Simulation summary

1. triclinic C8H5IN4 (P-1), at 3 GPa: r2SCAN+D3(BJ) calculated band gap 2.5 eV
2. tetragonal HfTe (P4/nmm), +3.6% biaxial strain in the (001) plane: HSE06+D3(BJ) (remark: doubtful: it relaxed to a cell whose proportions differ from the given one's by over 8%) near-Fermi-level density of states (DOS, window half-width ≈ 0.2 eV) 0.348 states/eV per atom, average Fermi velocity 3.623 10⁵ m/s, strain energy per atom 36.49 meV per atom, ⟨σ_∥⟩ (tension positive) 7.450 GPa
3. orthorhombic CI3F (Pnma), at 1.5 GPa: r2SCAN+rVV10 (remark: doubtful) conduction-band effective mass 1.51 m₀
4. tetragonal BaGe2As2 (P4_2mc), +1.5% shear strain between [001] and [100]: SOGGA11 strain energy per atom 0.540 meV per atom, stress in shear 0.436 GPa
5. orthorhombic MgSnPbTe3 (Imm2), +2% biaxial strain in the (100) plane: DFT-r2SCAN average volume per atom 32 Å3/atom
6. tetragonal NiZnN (P4/mmm): DFT-PBEsol lowest Γ-point phonon frequency excluding acoustic modes (imaginary reported as negative) 62.87 1/cm
7. tetragonal RuCo8 (I4/mmm): MACE-MPA-0 (machine-learned potential) lowest Γ-point phonon frequency excluding acoustic modes (imaginary reported as negative) 137.7 1/cm
8. tetragonal Zn3Ni4Mg (P4/mmm), on the lattice of MgPd4Zn3: DFT-HSE06 B_0 52 GPa
9. orthorhombic NbTaCoSb3 (I2_12_12_1): DFT-r2SCAN formation energy from the elements -0.1 eV per atom
10. trigonal SnI2O3S2 (P3_121): TM (remark: doubtful: it includes the strain energy of another functional's geometry) formation energy from the elements -0.6 eV per atom
11. orthorhombic Pd3Pt3Y2 (Pmmm), +1% biaxial strain in the (001) plane: DFT-PBEsol average volume per atom 17 Å3/atom
12. C4H6N4O3S2 (P-1), -1% biaxial strain in the (100) plane: HSE06+D3(BJ) calculated band gap 4.4 eV